DFT results

CuIn₃P₂Te₂ (space group P4̄m2); r2SCANh; calculated least direct gap 0.82 eV; calculated band gap with spin-orbit coupling 0.68 eV; density 5.42 g/cm³; energy above competing phases 13 meV/atom
Ba₅Bi₃O (space group I4/mcm); HSE06; calculated least direct gap 0.45 eV